{"compound": "wurtzite AlN", "system": "Zr-for-Al substitution complexed with interstitial N (Zr_Al–Nᵢ), defect charge of -2", "method": "r2SCAN meta-GGA", "remark": "such values missed their lab check", "initial-state N 1s core-level binding-energy shift relative to the perfect crystal, averaged over 2 atoms 3.4 Å from the defect center [eV]": -1.44}